Simulation summary

formula & system & method & Hirshfeld partial charge on each sulfur atom [e] & Hirshfeld spin density on each sulfur atom \\
\hline
gaseous S2 & name: disulfur & ωB97X-D3(BJ) & 0.00 & 1 \\
gaseous S2⁺ & doublet, cation of: disulfur & ωB97X-D3(BJ) & 0.50 & 0.50 \\